First-principles data

formula; case; functional; remark; result
H_i in a-In-Ga-Zn-O (In:Ga:Zn = 1:3:6); mean value over the sites; HSE06; "a learned potential made the glass; not checked against measurements"; lowest single-hop oxygen-to-oxygen proton migration barrier, charge +1 0.72 eV
an O vacancy holding one H in amorphous In-Ga-Zn oxide (In:Ga:Zn = 1:4:1); mean over 3 sites with 1 In + 2 Ga around the site; HSE06; "a learned potential made the glass; not checked against measurements"; minimum single-hop migration barrier of H among metal sites, q = +1 2.17 eV
O vacancy with two H inside, in amorphous InGaZnO (cation ratio In:Ga:Zn = 2:1:2); mean value over the sites; r²SCAN; "a learned potential made the glass; not checked against measurements"; minimum single-hop migration barrier of H among metal sites, q = 0 0.54 eV
H2 interstitial in amorphous Ga-Zn oxide with a cation ratio of Ga:Zn = 5:1; average over sites adjacent to voids; HSE06 (relaxed in HSE06); "a learned potential made the glass; not checked against measurements"; "minimum activation energy for one-step splitting of H2 into one metal-bonded H and one OH group at charge 0 0.87 eV; barrier height of the easiest single hop of H2 to a new site, charge state 0 0.89 eV"
oxygen vacancy in amorphous In–Ga–O (In:Ga = 3:1); O environment 3In + 1Ga, 6-site mean; HSE06; "a learned potential made the glass; not checked against measurements"; minimum one-hop energy barrier for vacancy migration, charge +2 0.46 eV
H_i in low-density a-InGaZnO4 (ρ = 4.75 g/cm³); mean over 3 sites with 3 In around the hydroxyl's O; HSE06; "a learned potential made the glass; not checked against measurements"; lowest single-hop oxygen-to-oxygen proton migration barrier, charge +1 0.65 eV
O-vacancy defect in a-In-Ga-Zn-O of metal composition In:Ga:Zn = 2:3:1 (atomic); mean value over the sites; DD-PBE0; "a learned potential made the glass; not checked against measurements; in r2SCAN it would probably ionise first at most sites; a larger cell would probably lower r2SCAN's barrier at most sites"; minimum one-hop energy barrier for vacancy migration, charge 0 1.97 eV
interstitial H in amorphous In-Zn-O with an In/Zn atomic ratio of 1/3; mean for 5 sites with 2 indium and 1 zinc next to the hydroxyl oxygen; HSE06; "a learned potential made the glass; not checked against measurements"; lowest single-hop oxygen-to-oxygen proton migration barrier, charge +1 0.47 eV
O vacancy holding one H in amorphous Ga-Zn oxide (Ga:Zn = 2:1); mean over 11 sites with 2 Ga and 1 Zn nearby; HSE06; "a learned potential made the glass; not checked against measurements"; minimum single-hop migration barrier of H among metal sites, q = +1 1.73 eV
interstitial H in amorphous In-Zn-O with an In/Zn atomic ratio of 1/2; mean over 5 sites with 1 In and 2 Zn nearby; HSE06; "a learned potential made the glass; not checked against measurements; in r2SCAN it would probably ionise first at some sites; a larger cell would probably lower r2SCAN's barrier at some sites"; minimum single-hop migration barrier of H among metal sites, q = -1 0.87 eV
an O vacancy holding one H in amorphous Ga-Zn oxide (Ga:Zn = 1:2); mean over 5 sites with 1 Ga + 3 Zn around the site; HSE06; "a learned potential made the glass; not checked against measurements"; minimum single-hop migration barrier of H among metal sites, q = +1 1.31 eV
interstitial H in amorphous In-Ga-O with an In/Ga atomic ratio of 1/5; mean value over the sites; HSE06; "a learned potential made the glass; not checked against measurements; a larger cell would probably lower r2SCAN's barrier at some sites"; minimum one-step migration barrier of H from a metal cation to a lattice oxygen, giving OH, in the -1 charge state 1.25 eV